Simulation summary

monoclinic K$_2$TaNbO$_6$ (Pm, No. 6), -0.75% (001) biaxial strain by PET-MAD-S 1.6 (machine-learned potential) (remark: without LO-TO splitting) -> top zone-centre optical mode 783 cm-1
Cu3TaTe4 (P-43m) by GGA-PBEsol -> static k value 10
orthorhombic BaSrZr$_2$O$_6$ (Amm2, No. 38), +1.5% shear, axes [010] and [001] by GGA-PBEsol -> effective mass of electrons 0.57 m₀
orthorhombic ordered Ge$_{0.5}$Si$_{0.5}$O$_2$ (Cmmm, No. 65), [010] axis strained by +3%, remaining dimensions unchanged by rigid-ion Morse (force field) -> lowest optical phonon frequency at Γ (imaginary shown as negative) 157.8 cm-1
tetragonal YCuCoP$_2$ (I$\bar{4}$m2, No. 119), -4.5% uniaxial deformation along [001] by GGA-PBE -> a 3.922 Å, lattice parameter c 9.234 Å, density 6.391 g/cm³, average nearest-neighbor distance ⟨d$_{NN}$⟩ 2.424 Å, minimum distance from Y to its nearest neighbors 2.998 Å, longest Y bond length in the first coordination shell 3.029 Å
orthorhombic HfPN$_3$ (Amm2, No. 38) by r²SCAN -> E$_{form}$ -1.1 eV/atom
SnC (Pmma) by r²SCAN -> N(E) within ~0.2 eV of E$_F$ 0.316 states/eV per atom
tetragonal CsGaF$_4$ (I$\bar{4}$m2, No. 119) by LDA -> E$_{form}$ -2.8 eV/atom
orthorhombic KNbO$_3$ (Amm2, No. 38), +1.5% shear, axes [001] and [010] by GW (G₀W₀@PBE) -> calculated band gap 3.5 eV
ordered W$_{0.5}$Mo$_{0.5}$Te$_2$, two-dimensional structure, biaxial in-plane strain ε = +0.8% by GGA-PBE -> average nearest-neighbor distance ⟨d$_{NN}$⟩ 2.737 Å, out-of-plane distance between the outermost atoms 3.597 Å, minimum distance from Mo to its nearest neighbors 2.736 Å, longest Mo bond length in the first coordination shell 2.738 Å
hexagonal VN (P$\bar{6}$m2, No. 187), in the unit cell of TaN by GGA-PBE -> average electron speed at the Fermi level 2.037 10⁵ m/s
SrSnZr2O6 (P4/mmm) by GGA-PBEsol -> calculated minimum direct energy gap 2.913 eV
orthorhombic TiSiO$_4$ (Cmmm, No. 65), +1% (001) biaxial strain by r²SCAN -> directionally averaged hole effective mass (harmonic mean) 1.934 m₀, strain energy E$_s$ 2.599 meV per atom, average in-plane stress (tensile positive) 4.484 GPa
CdPbO2, sheet, +2% biaxial strain in its plane by HSE03 -> calculated band gap 2.3 eV
monoclinic InGa$_2$Al$_2$Sb$_5$ (Cm, No. 8) by GGA-PBE -> E$_{form}$ -0.1 eV/atom
hexagonal ZrN (P6$_3$/mmc, No. 194) by GGA-PBE (remark: doubtful) -> average electron speed at the Fermi level 4.582 10⁵ m/s